Computed values

When monoclinic Al3 Ga2 In1 N6 [Cm] is calculated with PBE, the calculated electronic band gap is 2.0 eV.

When zincblende indium monoantimonide is calculated with PBEsol, the enthalpy of formation is -0.1 eV/atom. Experimentally, it has a formation enthalpy of -30.5 kJ/mol (zincblende, 300 K).

We ran PBEsol on AlH3 [Pnnm] (+2% uniaxial strain along [100]) and found that its lowest zone-centre optic mode frequency (negative when imaginary) is 111.4 1/cm and its average high-frequency dielectric constant is 4.254.

We ran r2SCAN+D3(BJ) on tetragonal GeF4 (tetrafluorogermane) [I4/mmm] (under 2 GPa pressure) and found that its electron effective mass m* is 0.64 m_e.

When cubic barium metatitanate is calculated with r²SCAN, the G_VRH is 119.1 GPa, the VRH Young's modulus is 292.9 GPa, the elastic stiffness coefficient c11 is 315.9 GPa, the elastic stiffness coefficient c12 is 112.6 GPa and the elastic stiffness coefficient c44 is 132.4 GPa. When BaTiO3 (Pm-3m) is measured, the Young's modulus is 120 GPa (cubic, ceramic, above Tc), the C11 is 214 GPa (cubic), the C12 is 140 GPa (cubic) and the C44 is 108 GPa (cubic, single crystal, paraelectric phase). When BaTiO3 (tetragonal, P4mm) is measured, the shear modulus is 67 GPa (polycrystal, 293 K, isotropic average from single-crystal data).

We ran PBEsol on orthorhombic ordered W0.5Mo0.5 [Cmmm] (+1.6% equibiaxial strain in (100)) and found that its average DOS within approximately ±0.2 eV of the Fermi level is 0.555 states/eV per atom, its average Fermi velocity is 7.554 10⁵ m/s and its direction-averaged in-plane stress σip (positive for tension) is 8.416 GPa.

We ran PBE+D3(BJ) on fluorite-type Al2Cu [Fm-3m] and found that its average DOS within approximately ±0.2 eV of the Fermi level is 0.279 states/eV per atom and its average Fermi velocity is 11.47 10⁵ m/s.

When orthorhombic Hg2 S4 Se1 Zn3 [Imm2] (strained +3% in shear between [100] and [010]) is calculated with PBEsol, the electron effective mass m* is 0.07 m_e.

When a freestanding sheet of Re1 S4 V1 is calculated with HSE06, the calculated electronic band gap is 1.7 eV.

When tetragonal Al1 Cu3 [P4/mmm] is calculated with PBE, the unit-cell parameter a is 3.677 angstrom, the cell parameter along the c axis is 3.738 angstrom, the density is 7.148 g/cm3, the ⟨dNN⟩ is 2.600 angstrom, the shortest bond length from Al to its first coordination sphere is 2.600 angstrom and the distance from aluminum to the furthest atom in its first coordination sphere is 2.622 angstrom.

We ran PET-MAD-S 1.6 (machine-learned potential) on rutile (titanium(IV) oxide) (remark: without LO-TO splitting) and found that its highest phonon wavenumber at q = 0 (without LO–TO splitting) is 780 1/cm. In experiments on it, the highest zone-centre phonon is 826 cm⁻¹ (rutile, Raman-active B2g mode).

When trigonal C1 Ge2 Si3 [P3m1] (under 8 GPa pressure) is calculated with PBEsol, the volume per atom is 16 Å3/atom.

When orthorhombic Gd1 Si2 W4 [Pnnm] is calculated with PBE+U, the enthalpy of formation is -0.1 eV/atom.

We ran HSE06@PBE on a freestanding sheet of Ge1 S4 Sb2 (+0.5% in-plane biaxial strain) (remark: doubtful: the step to a band edge, which was taken from another method's bands, may not hold here) and found that its calculated electronic band gap is 0.6 eV.

When AgAsO2 [C2] (+1% uniaxial strain along [001]) is calculated with PBEsol, the energy difference ΔE with respect to the unstrained lattice is 0.182 meV atom⁻¹ and the σ (uniaxial, tension positive) is 0.494 GPa.

We ran PET-OMat-S (machine-learned potential) on TiPtNi2Si8 [Cmmm] and found that its volume per atom is 15 Å3/atom.